Simulation summary

We ran hybrid DFT (HSE06) on the Oᵢ× defect in HfNbMnCo (No. 216) (supercell of 32 atoms) and found that its cell spin magnetic moment is 10.42 Bohr magnetons and its highest spin moment of any atom is 1.716 Bohr magnetons.